compound, space group, case, method, remark, result
the gas-phase reaction WOCl4 + HF → WOFCl3 + HCl, -, -, ωB97M(2)//PBE0-D3(BJ), not checked against measurements; the barrier from the reactants' complex may be much higher, "enthalpy of activation at 298 K (one step, relative to separated reactants) 21.6 kJ/mol"
amorphous In-Zn oxide (In:Zn = 1:3), -, "O atom (bonded to 4 Zn; to 3 Zn without the defect; 2.55 Å from the defect) at an O vacancy holding one H (charge -1; as H on metal; the missing O was bonded to 1 In and 3 Zn; nearest metals Zn at 1.5 Å, Zn at 1.8 Å, In at 2.0 Å, Zn at 2.5 Å and Zn at 3.1 Å)", LAK on r2SCAN geometries, "such values missed their lab check; a learned potential made the glass; it may ionize in a larger cell; metals trap two of the electrons, and in HSE06 such forms are almost never as stable as charge +1", oxygen-17 quadrupolar coupling C_Q 3.67 MHz
bare Si(001)-2×1 surface with one C atom occupying the closest equivalent top-layer position that has no bond to the site, -, "reaction SiH2Cl2(g) → SiHCl2* + H* (dissociative adsorption) at the two atoms of one dimer (bare Si and bare Si), lateral cell area of 2.36 nm²", RPBE//r2SCAN+rVV10, r2SCAN+rVV10 missed its lab check on barriers, "Ea (relative to the adsorbed state) 0.13 eV; TS energy vs. separated reactants 0.30 eV; Ea,rev 1.94 eV; overall kinetic barrier (largest cumulative energy climb between any state and a later one) 0.30 eV"
amorphous InGaZnO_x (In/Ga/Zn molar ratio 1/3/2), -, "O atom (bonded to 2 In and 1 Ga; 2.20 Å from the defect) at interstitial H (charge -1; as a hydroxyl; nearest metals Ga at 2.4 Å, Zn at 2.7 Å, Ga at 2.9 Å, In at 3.1 Å and In at 3.2 Å)", r2SCAN, "not checked against measurements; a learned potential made the glass; metals trap two of the electrons, and in HSE06 such forms are almost never as stable as charge +1; includes a lasting rearrangement of the glass; without the cell's charged background, about 0.2 eV higher per unit of positive charge; with the core hole its sign may differ", "O 1s binding energy shift in the initial-state approximation, relative to the O mean in the pristine film 0.23 eV; initial-state O 1s core-level binding energy shift relative to the same atom in the defect-free structure 0.17 eV"
polar Pca2₁ HfO2 with cation-site fractions of 6.25% Y and 6.25% Ta, -, "stress-free, Hf28Y2Ta2O64 SQS supercell, one configuration", r2SCAN+rVV10, -, mean Bader charge on Y atoms 2.25 e; mean Bader charge on Hf atoms 2.73 e; mean Bader charge on Ta atoms 3.04 e; mean Bader charge on O atoms -1.36 e
TaN, P-6m2, "Ni migration by the vacancy mechanism, on N's site, paired with a vacancy of N", r2SCAN, not checked against measurements; may not be converged with the cell's size, solute–vacancy binding enthalpy at 0 K (positive when the pair is bound) 1.18 eV
diamond cubic Si, -, "zirconium substitutional (Zr_Si), charge q = 0, with off-site relaxation of Zr", HSE06 (partly with r2SCAN force constants) + T-matrix and Boltzmann transport, "the same calculation in r2SCAN missed its lab check; from a small supercell, whose images affect the defect strongly", defect concentration at which κ_latt(300 K) is 10% below its defect-free value 2.2e+18 per cm³; defect concentration at which κ_latt(300 K) is 50% below its defect-free value 4.5e+19 per cm³
polar orthorhombic (Pca21) HfO2 with Ni on 3.12% of the cation sites and compensating vacancies on 1.56% of the O sites, -, "0 GPa, one Hf31NiO63 quasirandom supercell, lowest of the unconstrained ferroelectric switching paths found, 32 formula units", HSE06 on r2SCAN+rVV10 geometries, not checked against measurements, ferroelectric switching barrier 67.8 meV per formula unit
wurtzite AlN, P6_3mc, "substitutional arsenic on the aluminum site (As_Al), charge +1, spin 1/2, about Cs symmetry, nucleus: Al with 4 N at 1.87 to 1.91 Å, 1.91 Å from the atom with the most spin", HSE06, this charge is never the stable one, ²⁷Al nuclear quadrupole coupling constant (NQCC) 4.41 MHz; η_EFG 0.66; net spin within the atom's Voronoi cell 0.004 electrons; atomic s spin population ρs (PAW sphere) -0.001 electrons; d-projected spin magnetization within the atom's PAW sphere 0.001 electrons
surface reaction Ir(CH2CHCH2)3(ads) + O(ads) → Ir(CH2CHCH2)2(CH2CCH2)(ads) + OH(ads) on Ir(111), -, -, RPBE//rev-vdW-DF2, this method puts whole depositions too far uphill, energy of reaction with all species adsorbed separately -1.53 eV
reversible dissociation of C6H6O(aq) to C6H5O⁻(aq) and H⁺(aq), -, "ligand, in any protonation state: phenolate", r2SCAN-D4/SMD//B3LYP-D4 with no outer waters and a literature proton hydration energy, the same calculation in ωB97M-V/SMD missed its lab check; the method's mean absolute error on like measurements is 3.4 log units, acid dissociation exponent at 25 °C 15.0
gaseous Ge(OH)(OtBu)⁺, -, "doublet, cation of: (tert-butoxo)(hydroxo)germanium", ωB97X-D3(BJ), -, shortest central atom–ligand distance d(Ge–O) 1.716 Å; maximum Ge–O distance (central atom to ligand) 1.724 Å; O-Ge-O bond angle 109 degrees